Simulation summary

Calculations on a Cl atom (bonded to Al, and to Si of the surface) of intact adsorbed AlMe2Cl on dried amorphous SiO2, with strained, exposed Si and 1.4 free OH per nm² (coverage 0.69 per nm²) with PBEsol ΔSCF on r2SCAN+rVV10 geometries (remark: not checked against measurements; one small patch, and a learned potential made the glass; the surface is metastable, as it has a lower form; at best metastable, as a reacted form is lower) yield a core-level Cl 2p3/2 binding-energy shift (relative to Cl bonded to Al in gaseous AlMe2Cl) of 1.01 eV.